Calculated properties

[PBE] Ni4SiGe3 in R3: DOS at EF = 0.324 states/eV per atom
[PBE] Ga3Tl5 in No. 12: DOS at EF = 0.480 states/eV per atom